tiemannite (mercury selenide), (110) face, 11.1 Å thin film
functional: GGA-PBE
ionization potential: 5.3 eV
lab value: HgSe (F-43m): ionisation energy = 5.8 eV (photoelectric threshold)

strontium chloride (SrCl2), film, in (010) orientation,, thickness ≈ 13 Å, I substituted for the outermost Cl
functional: HSE06
E_vac − E_CBM: 2.4 eV

B2 cobalt aluminide [Pm-3m, #221], (110) face, 5.9 Å thin film
functional: GGA-PBE
mean density of states in a window of roughly ±0.2 eV centred on E_F: 0.807 states/eV per atom

Ge7 Si5 [P1, #1], point defect V_Ge^{×} (site 2 of 7), in the silicon-rich limit, using a cell of 24 atoms
functional: GGA-PBE
E_form: 3.0 eV

Ge1 O16 Si6 Sn1 [C2, #5], point defect V_O^{×} (site 2 of 8), relative to the pure elements, supercell of 24 atoms
functional: r²SCAN
E_form: 5.4 eV

TiMoN (titanium molybdenum nitride) [P3m1, #156], (11-20) face, 7.5 Å thin film
functional: r²SCAN
electron work function: 3.4 eV

Cr2TiS4 [C2/m]
functional: GGA-PBEsol
cell volume per atom: 16 Å³/atom

MgCd3S2Se2 [Cm], (010) surface, 6.3 Å film
functional: GGA-PBEsol
E_vac − E_CBM: 4.0 eV